{"compound": "Pb23SnO24", "space_group": "Amm2, no. 38", "method": "HSE06+D3", "calculated band gap [eV]": 1.56}
{"compound": "Ag8Cd4PdGe3Te12Se4", "space_group": "Cm, no. 8", "method": "r²SCAN+rVV10", "mean atomic volume [Å³ per atom]": 29.8}
{"compound": "HfTaN", "space_group": "P-3m1", "method": "DFT-r2SCAN", "magnetization M [μ_B/atom]": 0.00}
{"compound": "Hf3Cu4Ga4(010) surface", "space_group": "Immm, no. 71", "method": "DFT-r2SCAN", "surface energy per unit area [J m-2]": 1.80}
{"compound": "pyrochlore Y2Ru2O7", "method": "DFT-r2SCAN", "density ρ [g/cm³]": 6.25, "E_compound − E_competing phases [meV per atom]": -19, "E_coh [eV atom⁻¹]": 6.16}
{"compound": "Hf4GaAlC2(10-10) surface", "space_group": "P-6m2, no. 187", "method": "DFT-PBEsol", "surface energy per unit area [J m-2]": 2.09}
{"compound": "Zn4V2O9", "space_group": "P21, no. 4", "system": "nitrogen-for-oxygen substitution", "method": "the study of a defect (r²SCAN, along one configuration coordinate)", "Huang-Rhys factor of the defect": 13.7, "acceptor-related photoluminescence bandwidth (room temperature) [eV]": 0.692}
{"compound": "SrMg2Au", "space_group": "Cmcm, no. 63", "method": "DFT-r2SCAN", "formation energy [eV atom⁻¹]": -0.50}
{"compound": "Cd2ZnTe2Se", "space_group": "Cmc21", "method": "r²SCAN+rVV10", "remark": "no self-trapped carrier was found", "self-trapping energy of the hole polaron [eV]": 0.00}
{"compound": "cubic double perovskite Ba2MgWO6", "method": "DFT-HSE06", "calculated direct gap E_g^dir [eV]": 4.39, "calculated band gap with SOC [eV]": 4.32}
{"compound": "rock-salt ZrB", "space_group": "Fm-3m", "method": "DFT-r2SCAN", "density ρ [g/cm³]": 5.72, "E_coh [eV atom⁻¹]": 6.38, "D(E_F) [per eV per atom]": 0.552, "expt.": "density = 6.5 g/cm³ (NaCl type)"}
{"compound": "RbLiMoO4(201) surface", "space_group": "Cc, no. 9", "method": "r²SCAN+rVV10", "surface energy per unit area [J m-2]": 0.50}
{"compound": "Er5Sc2Pd2Sn2(112) surface", "space_group": "Imm2, no. 44", "method": "DFT-r2SCAN", "surface energy per unit area [J m-2]": 1.08}
{"compound": "Sc2AuZn", "space_group": "P4/mmm", "system": "(211) surface", "method": "r²SCAN+rVV10", "electron work function [eV]": 3.65}
{"compound": "anti-K2NiF4-type Ba4Bi2O(100) surface", "method": "DFT-r2SCAN", "remark": "the crystal distorts in a learned potential", "ionization potential (semilocal DFT) [eV]": 2.77, "semi-local DFT electron affinity (EA) [eV]": 1.88}
{"compound": "Ta2Mn3Ir", "space_group": "P63/mmc", "system": "(10-12) surface", "method": "DFT-r2SCAN", "surface energy per unit area [J m-2]": 2.77}
{"compound": "YAgTe2", "space_group": "P3m1, no. 156", "method": "r²SCAN+rVV10", "mean atomic volume [Å³ per atom]": 31.3}
{"compound": "As2Se2S(101) surface", "space_group": "C2/m, no. 12", "method": "r²SCAN+rVV10", "surface energy per unit area [J m-2]": 0.24}
{"compound": "LaAsTe", "space_group": "Pnma", "method": "r²SCANh", "calculated direct gap E_g^dir [eV]": 0.58, "density ρ [g/cm³]": 6.56, "E_compound − E_competing phases [meV per atom]": -43}
{"compound": "ScIn2Sn", "space_group": "P4/mmm", "system": "(212) surface", "method": "DFT-r2SCAN", "surface energy per unit area [J m-2]": 0.58}
{"compound": "MgAl2S4", "space_group": "Imma, no. 74", "method": "DFT-r2SCAN", "magnetization M [μ_B/atom]": 0.00}
{"compound": "ZrMn4Ni15", "space_group": "P4/mmm", "method": "DFT-r2SCAN", "B_0 [GPa]": 189}
{"compound": "SrMoN2", "space_group": "P63/mmc, no. 194", "method": "DFT-r2SCAN", "B_0 [GPa]": 213}
{"compound": "OsIn3(111) surface", "space_group": "P42/mnm, no. 136", "method": "r²SCAN+rVV10", "remark": "may be polar", "surface energy per unit area [J m-2]": 1.31}
{"compound": "LaNi9Si2(100) surface", "space_group": "I41/amd, no. 141", "method": "DFT-r2SCAN", "ΔE_ads(COOH) at the r²SCAN level [eV]": -2.19, "ΔE_ads(HCOO) at the r²SCAN level [eV]": -2.89, "ΔE_ad(COOH) − ΔE_ad(HCOO) from DFT with r²SCAN [eV]": 0.702}
{"compound": "Ca3SbBO3", "space_group": "P63/mmc, no. 194", "system": "copper in an interstitial position", "method": "the study of a defect (r²SCAN, against HSE06's band edges)", "defect formation energy (DFE) with E_F at the center of the band gap, under defect-favoring growth conditions [eV]": 2.10, "formation energy of the interstitial with the Fermi level at midgap, referenced to the pure element [eV]": 2.10}
{"compound": "CrZrTe4", "space_group": "P2/m, no. 10", "method": "rev-vdW-DF2", "density ρ [g/cm³]": 6.53, "E_compound − E_competing phases [meV per atom]": 38, "D(E_F) [per eV per atom]": 0.44}
{"compound": "ZrGeSi(010) surface", "space_group": "Cmcm, no. 63", "method": "DFT-r2SCAN", "electron work function [eV]": 4.19}
{"compound": "Fe13Ge2", "space_group": "P-1, no. 2", "method": "DFT-r2SCAN", "B_0 [GPa]": 163}
{"compound": "Ag2HgGeSeS3", "space_group": "Cm", "system": "neutral Ag vacancy, Ag-rich", "method": "DFT-r2SCAN", "formation energy E_f [eV]": 0.67}
{"compound": "CdZnGe2P4", "space_group": "I-4, no. 82", "system": "carbon in an interstitial position", "method": "the study of a defect (r²SCAN, against HSE06's band edges)", "defect formation energy (DFE) with E_F at the center of the band gap, under defect-favoring growth conditions [eV]": 3.83, "formation energy of the interstitial with the Fermi level at midgap, referenced to the pure element [eV]": 3.83}
{"compound": "CsInI2", "space_group": "P21/m, no. 11", "system": "neutral iodine vacancy, I-rich conditions", "method": "r²SCAN+rVV10", "formation energy E_f [eV]": 2.65}